First-principles data

formula & symmetry & theory & remark & ΔE$_{f}$ [eV/atom] \\
\hline
ordered Ga$_{0.5}$Al$_{0.5}$BAs$_{2}$ & Pmm2, No. 25 & PET-MAD-S 1.6 (machine-learned potential) & doubtful: it includes the strain energy of another functional's geometry & 0.44 \\
Ag$_{3}$Ni$_{3}$Mo$_{2}$ & Pm, No. 6 & PET-OMat-S (machine-learned potential) & - & 0.40 \\
L10 FePd & P4/mmm & SevenNet-0 (machine-learned potential) & - & -0.07 \\
WNb & Pm$\bar{3}$m, No. 221 & SevenNet-l3i5 (machine-learned potential) & - & -0.10 \\